DFT results

* Ta2CuAl [Pmmm], (110) surface, 9.3 Å film: DFT (LDA) (remark: doubtful: it includes the strain energy of another functional's geometry) specific surface energy 2.38 J m-2
* Al2CoCu (100) [Pmn2_1], 8.3 Å slab: DFT-PBE (remark: doubtful: it includes the strain energy of another functional's geometry) specific surface energy 1.23 J m-2
* Al4W (110) [I4/m], 13.9 Å slab: WC (remark: doubtful: it includes the strain energy of another functional's geometry) specific surface energy 1.74 J m-2
* 2H-metallic silver (0001), 11.8 Å slab: MS2 (remark: doubtful: it includes the strain energy of another functional's geometry) specific surface energy 1.04 J m-2 [experiment: Ag (Fm-3m): mean surface energy = 1.1 J/m²]
* NiPdSi2 (100) [Pmn2_1], 11.9 Å slab: PET-OMat-S (machine-learned potential) specific surface energy 1.35 J m-2
* ferroelectric lithium metatantalate (11-20) [R3c], 5.1 Å slab: PET-OMAD-S (machine-learned potential) specific surface energy 1.14 J m-2
* CaP2Pd2 (100) [I4/mmm], 4.1 Å slab: PET-OMat-S (machine-learned potential) specific surface energy 0.84 J m-2
* magnesium monoxide (100) [P4_2/mnm], 8.3 Å slab: AM05 (remark: doubtful: it includes the strain energy of another functional's geometry) specific surface energy 1.02 J m-2 [experiment: MgO (Fm-3m): surface energy = 1.15 J/m² ((100) face, 293 K, effective fracture surface energy, may include plastic work, cleavage)]
* ilmenite NaBiO3 [R-3], (11-20) surface, 8.4 Å film: DFT-PBEsol specific surface energy 0.93 J m-2
* AlIn4P3Sb2 (11-20) [R3m], 6.4 Å slab: DFT-PBEsol specific surface energy 0.60 J m-2
* AlB2-type CaGa2 (11-20) [P6/mmm], 6.5 Å slab: PET-OMAD-S (machine-learned potential) specific surface energy 0.97 J m-2
* palladium (001), 13.7 Å slab: r²SCAN+SOC specific surface energy 1.75 J m-2 [experiment: Pd (fcc, Fm-3m): mean surface energy = 2.1 J/m²]
* CoNiPt (11-20) [P3m1], 4.0 Å slab: EAM (force field) specific surface energy 2.56 J m-2
* brezinaite (Cr3S4), (001) slab, 16.2 Å slab: DFT-PBE specific surface energy 1.22 J m-2
* GeN4Si2 (010) [P2_1/m], 5.9 Å slab: PET-MAD-S 1.6+D3(BJ) (machine-learned potential) specific surface energy 2.86 J m-2
* Pt2AgCu3 [Amm2], (010) surface, 3.7 Å film: EAM (force field) specific surface energy 1.95 J m-2